* Ga$_2$Se$_3$ (monolayer, structure type α-In$_2$Se$_3$), at -4% biaxial strain, in a form with both metals fourfold, on the polar form's lattice: r2SCAN+rVV10 (remark: not checked against measurements) ΔE$_{tot}$ w.r.t. the polar polymorph 99.34 meV per 5-atom cell
* α-In$_2$Se$_3$-type monolayer of Al$_2$SSe$_2$ (Se-Al-S-Al-Se from the bottom), in a form that is polar, but stacked as AbBaC, on its own relaxed lattice: LDA (remark: not checked against measurements) ΔE$_{tot}$ w.r.t. the polar polymorph 9.70 meV per 5-atom cell
* Ga$_2$SeTe$_2$ quintuple layer of α-In$_2$Se$_3$ type (Te-Ga-Te-Ga-Se from the top), the polar form is the one with its fourfold metal below, in a form with the polarity reversed, on its own relaxed lattice: r2SCAN+rVV10 (remark: not checked against measurements; rough, as the gap is nearly or fully closed; the gap closes away from the polar form, so it's sensitive to the k-mesh; the polar form is unstable) ΔE$_{tot}$ w.r.t. the polar polymorph 29.32 meV per 5-atom cell
* α-In$_2$Se$_3$-prototype monolayer GaInSe$_2$Te (top to bottom Se-In-Te-Ga-Se), the polar form is the one with its fourfold metal below, in a form that is polar, but stacked as AbBaC, on the polar form's lattice: r2SCAN (remark: not checked against measurements; rough, as the gap is nearly or fully closed; the gap closes away from the polar form, so it's sensitive to the k-mesh) ΔE$_{tot}$ w.r.t. the polar polymorph -4.24 meV per 5-atom cell
* In$_2$Te$_3$ (monolayer, structure type α-In$_2$Se$_3$), in a form that is polar, but stacked as AbBaC, on the polar form's lattice: r2SCAN (remark: not checked against measurements) ΔE$_{tot}$ w.r.t. the polar polymorph 9.73 meV per 5-atom cell